monolayer-H-terminated 4H-SiC(000-1), one H per surface C atom, after adsorbing 6.1 HF per nm², lateral cell area of 0.98 nm² by r²SCAN+rVV10 (remark: a rebuilt layer, which a real surface needn't reach; from a provisional projection; on the hexagonally stacked one of this polytype's two terraces) → avg. ICOHP(Si–C) before modification (intact back bonds, lifted surface Si bound to 3 added F) -7.27 eV, average ICOHP of the intact Si–C back bonds after modification for a lifted surface Si atom bonded to 3 added F -7.92 eV